CsLiCl2 (P4/nmm), Br substituting for Cl (6-fold site), 1 in 16; TPSSh; theoretical widest gap near the Fermi level: 6.388 eV; theoretical gap between filled and empty levels: 6.388 eV
TaMoSi (tantalum molybdenum silicide) (P-62m, No. 189), antimony dopant on a silicon site (6-fold site), 1 in 9; optB88-vdW (remark: doubtful: it includes the strain energy of another functional's geometry); substitution energy: 3.63 eV
MgFe4Rh5 (P4/mmm); r2SCAN meta-GGA; density of states within about 0.2 eV of the Fermi level: 0.453 states/eV per atom; spin polarisation near the Fermi level: -65.20 %; shear modulus (Hill average): 97.64 GPa; Young's modulus (Hill average): 249.6 GPa; elastic constant C11: 297.0 GPa; elastic constant C12: 144.8 GPa
chalcopyrite CdGeP2, bismuth dopant on a germanium site, 1 in 10; TASK; net spin moment of the cell: 1 μB; largest spin moment on one atom: 0.097 μB
ordered ZrI0.5Br2.5 (Amm2, No. 38), neutral vacancy on the bromine sublattice (site 2 of 3), 32-atom cell; HSE06+D3(BJ); theoretical gap between filled and empty levels: 0.000 eV
Au3In5Sb (gold indium antimonide) (Imm2, No. 44), (010)-oriented surface, 20.9 Å film; r2SCAN meta-GGA; work function: 4.22 eV
NaLiSeO4 (I-4, No. 82); DFT (PBEsol); volume: 15.0 Å³ per atom
FeGa3 intermetallic (P42/mnm, No. 136), iridium dopant on an iron site, 1 in 8; DFT (PBEsol) (remark: doubtful: the moment doesn't fit the electron count, so bands are partly filled on this k-mesh); net spin moment of the cell: 0.852 μB; largest spin moment on one atom: 0.168 μB
Ba2Pd5B4 (C2/m), Ga substituting for B (9-fold site), 1 in 12; PET-OMat-S (machine-learned potential); substitution energy: 0.50 eV
Mg3Y3PdAuCu (P3, No. 143), neutral gold self-interstitial, 27-atom cell; SG4; density of states within about 0.4 eV of the Fermi level: 0.710 states/eV per atom
YScPd intermetallic (P-62m, No. 189), (10-10)-oriented surface, 18.3 Å film; PET-OMAD-S (machine-learned potential); surface energy: 1.18 J/m²
Pt3S2TeSe3, sheet; r2SCAN meta-GGA (remark: doubtful); electron affinity: 4.65 eV
bandylite (H4CuBO4Cl), aluminum dopant on a boron site, 1 in 4; r2SCAN meta-GGA; substitution energy: -1.25 eV
Pb8S5Se3 (P-1), Bi substituting for Se (site 1 of 2), 1 in 6; BEEF-vdW (remark: doubtful); net spin moment of the cell: 0.166 μB; largest spin moment on one atom: 0.034 μB
Sc6Se5S(010) (C2/m, No. 12), 17.1 Å film; HSE06 hybrid DFT (remark: doubtful: it includes the strain energy of another functional's geometry); surface energy: 0.79 J/m²
MnPt12In3 intermetallic (P4/mmm, No. 123), neutral manganese antisite on the indium site (site 2 of 2), 32-atom cell; r2SCAN meta-GGA; density of states within about 0.4 eV of the Fermi level: 0.671 states/eV per atom; spin polarisation near the Fermi level: 10.60 %; net spin moment of the cell: 13.15 μB; largest spin moment on one atom: 4.085 μB